Calculations on Ti6NiPd (F4132) with r2SCAN meta-GGA yield a B0 of 137 GPa.
Calculations on YZr2O5Cl (P21/c, No. 14) with DFT (PBEsol) yield a magnetic moment of 0.0 μB per atom.
Calculations on CdSe2 (P-421m, No. 113) with G0W0 with spin-orbit coupling yield a calculated band gap of 1.9 eV.
With RPBE, we obtain for TiPd12 (Im-3) (remark: +0.03 eV and +0.12 eV on other faces) a RPBE adsorption energy of O of 0.64 eV.